DFT results

According to PBE0-D3(BJ)//ωB97X-D3(BJ), the gas-phase ion-pair formation e⁻ + TeH(NEt2) → TeH⁻ + NEt2⁺ (rearranged) + e⁻ (remark: not checked against measurements) has a reaction threshold energy from thermochemistry at 0 K of 4.74 eV. At the r2SCAN+rVV10 level, the reaction In(CH3)2* → InCH3* + CH3* (decomposition of an adsorbed fragment; the group's CH3 moves to a surface Al atom that is three or more bonds from its site, and its In atom bonds to a surface N atom that is two bonds from its site) at two bonded surface atoms (Al-H and N-In(CH3)2) on otherwise clean AlN(10-10) (1.23 nm² cell) (remark: not checked against measurements) shows a ΔE_rxn (product minus reactant energy) of -0.34 eV and a reaction energy (to the product, at the best site found) of -0.47 eV.